First-principles data

## Ti3Zn2 in I4/mmm
the RPA on formation and cohesion (on r2SCAN's orbitals) results
remark: from hcp Ti
compound formation energy from RPA total energies: -0.16 eV/atom

## K1 La1 Te2 in R-3m, #166
the RPA on formation and cohesion (on r2SCAN's orbitals) results
compound formation energy from RPA total energies: -1.65 eV/atom

## YPt2B in P6222
the RPA on formation and cohesion (on r2SCAN's orbitals) results
compound formation energy from RPA total energies: -1.04 eV/atom
E_coh (RPA): 6.30 eV/atom

## Si2 Ta1 Ti2 in P4/mbm, #127
the RPA on formation and cohesion (on r2SCAN's orbitals) results
remark: from hcp Ti
compound formation energy from RPA total energies: -0.71 eV/atom

## L12 TaCo3
the RPA on formation and cohesion (on r2SCAN's orbitals) results
remark: from ferromagnetic hcp Co
compound formation energy from RPA total energies: -0.11 eV/atom

## Al6 Co5 in P-3m1, #164
the RPA on formation and cohesion (on r2SCAN's orbitals) results
remark: from ferromagnetic hcp Co
compound formation energy from RPA total energies: -0.44 eV/atom

## alpha-Mg2SiO4
the RPA on formation and cohesion (on r2SCAN's orbitals) results
compound formation energy from RPA total energies: -3.15 eV/atom
E_coh (RPA): 5.59 eV/atom
experiment: formation enthalpy = -2175.7 kJ/mol, or -3.2214 eV/atom (olivine, 298.15 K)

## Si1 Te1 in Cmc2_1, #36
the RPA on formation and cohesion (on r2SCAN's orbitals) results
compound formation energy from RPA total energies: -0.04 eV/atom
E_coh (RPA): 3.39 eV/atom

## Al1 K1 O2 in Fd-3m, #227
the RPA on formation and cohesion (on r2SCAN's orbitals) results
compound formation energy from RPA total energies: -2.79 eV/atom
experiment: Al1 K1 O2 (Pbca): formation enthalpy = -1141 kJ/mol (298 K)

## Ge7 Sn1 in P-43m, #215
the RPA on formation and cohesion (on r2SCAN's orbitals) results
remark: from white Sn
compound formation energy from RPA total energies: 0.03 eV/atom

## Au1 Ca1 Tl1 in Pnma, #62
the RPA on formation and cohesion (on r2SCAN's orbitals) results
compound formation energy from RPA total energies: -0.508 eV/atom
E_coh (RPA): 2.86 eV/atom

## C1 N2 Ti6 in C2/m, #12
the RPA on formation and cohesion (on r2SCAN's orbitals) results
remark: from hcp Ti
compound formation energy from RPA total energies: -1.08 eV/atom

## Be2 Mg1 Se3 in Cc, #9
the RPA on formation and cohesion (on r2SCAN's orbitals) results
compound formation energy from RPA total energies: -1.14 eV/atom
E_coh (RPA): 3.62 eV/atom

## SrAl2O4 in C2
the RPA on formation and cohesion (on r2SCAN's orbitals) results
compound formation energy from RPA total energies: -3.38 eV/atom
E_coh (RPA): 5.92 eV/atom
experiment: SrAl2O4 (α, P21): formation enthalpy = -2338.9 kJ/mol (298 K)

## Fe1 Mn1 Si2 in P2_1, #4
the RPA on formation and cohesion (on r2SCAN's orbitals) results
remark: from α-Mn
compound formation energy from RPA total energies: -0.304 eV/atom

## Al1 Ni3 Y4 in Pmm2, #25
the RPA on formation and cohesion (on r2SCAN's orbitals) results
compound formation energy from RPA total energies: -0.42 eV/atom
E_coh (RPA): 4.55 eV/atom

## Al9 Co3 Y2 in Cmcm, #63
the RPA on formation and cohesion (on r2SCAN's orbitals) results
remark: from ferromagnetic hcp Co
compound formation energy from RPA total energies: -0.58 eV/atom

## half-Heusler LiMgSb in F-43m
the RPA on formation and cohesion (on r2SCAN's orbitals) results
compound formation energy from RPA total energies: -0.504 eV/atom
E_coh (RPA): 2.35 eV/atom

## H5 Ti4 in P-42m, #111
the RPA on formation and cohesion (on r2SCAN's orbitals) results
remark: from hcp Ti
compound formation energy from RPA total energies: -0.38 eV/atom

## S3 Y2 in R-3c, #167
the RPA on formation and cohesion (on r2SCAN's orbitals) results
compound formation energy from RPA total energies: -2.40 eV/atom
E_coh (RPA): 5.75 eV/atom
experiment: S3 Y2 (P21/m): formation enthalpy = -1180 kJ/mol (298 K), cohesive energy = 5.91 eV per atom (heats of formation)

## LaMg2Pd in Cmcm
the RPA on formation and cohesion (on r2SCAN's orbitals) results
compound formation energy from RPA total energies: -0.52 eV/atom

## monoclinic As2Te3
the RPA on formation and cohesion (on r2SCAN's orbitals) results
compound formation energy from RPA total energies: 0.00 eV/atom
E_coh (RPA): 2.46 eV/atom
experiment: formation enthalpy = -9 kcal/mol, or -0.0781 eV/atom (298 K), cohesive energy = 2.64 eV per atom (heats of formation)

## Co1 Pt1 Ti1 in Cmcm, #63
the RPA on formation and cohesion (on r2SCAN's orbitals) results
remark: from hcp Ti and ferromagnetic hcp Co
compound formation energy from RPA total energies: -0.61 eV/atom

## tetragonal TiRh
the RPA on formation and cohesion (on r2SCAN's orbitals) results
remark: from hcp Ti
compound formation energy from RPA total energies: -0.74 eV/atom
experiment: TiRh (phase not stated): formation enthalpy = -143 kJ/mol (calorimetry at 1400 K, high-temperature mixing calorimetry)

## rock-salt NbC in Fm-3m
the RPA on formation and cohesion (on r2SCAN's orbitals) results
compound formation energy from RPA total energies: -0.66 eV/atom
E_coh (RPA): 7.69 eV/atom
experiment: formation enthalpy = -33.2 kcal/mol (298 K), cohesive energy = 8.31 eV per atom (NaCl type)

## Al6 Co1 in Cmcm, #63
the RPA on formation and cohesion (on r2SCAN's orbitals) results
remark: from ferromagnetic hcp Co
compound formation energy from RPA total energies: -0.18 eV/atom

## Ag1 O2 Pt1 in P2/m, #10
the RPA on formation and cohesion (on r2SCAN's orbitals) results
compound formation energy from RPA total energies: -0.39 eV/atom
E_coh (RPA): 3.70 eV/atom

## Ba1 Ca2 O7 Ti2 in I4/mmm, #139
the RPA on formation and cohesion (on r2SCAN's orbitals) results
remark: from hcp Ti
compound formation energy from RPA total energies: -3.322 eV/atom

## C1 Ti1 Zr1 in C2/m, #12
the RPA on formation and cohesion (on r2SCAN's orbitals) results
remark: from hcp Zr and hcp Ti
compound formation energy from RPA total energies: -0.68 eV/atom

## InAlO3 in P63/mmc
the RPA on formation and cohesion (on r2SCAN's orbitals) results
remark: from fcc In
compound formation energy from RPA total energies: -2.61 eV/atom

## Rh2 Sc1 Si2 in I4/mmm, #139
the RPA on formation and cohesion (on r2SCAN's orbitals) results
compound formation energy from RPA total energies: -0.98 eV/atom
E_coh (RPA): 5.81 eV/atom

## Hf1 O4 Si1 in I4_1/amd, #141
the RPA on formation and cohesion (on r2SCAN's orbitals) results
compound formation energy from RPA total energies: -3.45 eV/atom
E_coh (RPA): 6.89 eV/atom
experiment: formation enthalpy = -2050.6 kJ/mol (hafnon (zircon structure), 298 K, drop solution calorimetry)